Calculated properties

When the removal of one surface atom as AlCl(g) on initially bare Al(111), after adsorbing 7.3 Cl per nm² (0.83 nm² cell) is calculated with RPBE//r2SCAN+rVV10 (remark: not checked against measurements; a rebuilt layer, which a real surface needn't reach; an upper bound), the energy cost of removal at the easiest site found, with any ligands abstracted from the surface is 1.48 eV.